When a surface Mo atom (bonded to 10 Mo, and to 2 C and Ru of the adsorbate; 0.1 Å above the adsorbate-free surface's top heavy atom) beside intact adsorbed Ru(EtCp)2 on adsorbate-free Mo (110) facet (surface coverage 0.89 nm⁻²) is calculated with r2SCAN ΔSCF on r2SCAN+rVV10 geometries (remark: its lab check passed, but had no case like this; partly dissociated, with a bond stretched by over 18%), the Mo 3d5/2 core-level binding energy (CLBE, Fermi-level reference, aligned to one measured peak) is 228.14 eV, the Mo 3d5/2 core-level shift with respect to the substrate line is 0.25 eV, the initial-state Mo 3d5/2 chemical shift referenced to the substrate signal is 0.30 eV and the final-state term of ΔEB(Mo 3d5/2) relative to the substrate peak is -0.05 eV.